DFT results

At the GGA-PBEsol level, orthorhombic Cl2 O4 Pb1 Sb2 Sn1 in #38 shows a hole eff. mass (directional harmonic avg.) of 1.039 mₑ.